DFT results

Task: estimate the GGA-PBEsol result for tantalum monophosphide (TaP) (space group I4₁md, No. 109) (under uniaxial strain of -2.4% in the [001] direction).
Answer: energy relative to the unstrained structure 6.799 meV/atom and applied uniaxial stress (σ > 0 for tension) -5.886 GPa

Task: estimate the GGA-PBEsol result for MnNi₃S₄ (space group P4̄3m, No. 215) (-1.5% equibiaxial strain in (110)).
Answer: DOS within ~0.2 eV of EF 0.541 states/eV per atom, energy relative to the unstrained structure 2.879 meV/atom and half-trace of the in-plane stress tensor (compression negative) -1.870 GPa

Q: What does r²SCAN give for Rb₂AsOF₅ (space group I4mm, No. 107) (+1% equibiaxial strain in (110))?
A: The volume is 17.6 Å3/atom.

Q: What does OFR2 give for scandium orthotantalate (ScTaO₄) (space group I4̄m2, No. 119)?
A: The enthalpy of formation is -3.27 eV atom⁻¹.

Task: estimate the GGA-PBEsol result for BaZnCd₃ (space group I4mm, No. 107).
Answer: elastic modulus C33 58.73 GPa, elastic modulus C44 23.83 GPa, ν_VRH 0.354, polycrystalline longitudinal sound velocity 3.008 km/s, aggregate shear-wave velocity VS 1.430 km/s and Debye temperature from elastic constants 162.6 K

Task: estimate the GGA-PBEsol result for ordered PbCdS₁.₅Te₀.₅ (space group Cm, No. 8) (under uniaxial strain of +1.6% in the [010] direction, other dimensions fixed).
Answer: energy relative to the unstrained structure 1.805 meV/atom and applied uniaxial stress (σ > 0 for tension) 1.435 GPa

Task: estimate the r²SCAN result for Cd₃Zn₄Se₇ (space group R3, No. 146).
Answer: lowest zone-center optical phonon frequency (negative if imaginary) 50.57 cm-1

Task: estimate the GGA-PBEsol result for ZnSiPSb (space group I212121).
Answer: volume 22.6 Å3/atom

Q: What does r²SCAN give for Cs₂BiOF₅ (space group I4mm, No. 107) (remark: without LO-TO splitting)?
A: The highest Γ-point phonon frequency is 685 cm-1.

Task: estimate the WC result for CuAgIn2S4 (space group I-4).
Answer: enthalpy of formation -0.48 eV atom⁻¹

Q: What does BEEF-vdW give for W2TiSiC4 (space group P3m1)?
A: The DOS within ~0.2 eV of EF is 0.489 states/eV per atom.

Q: What does PET-MAD-S 1.6 (machine-learned potential) give for B4N3As (space group P3m1)?
A: The volume is 7.5 Å3/atom.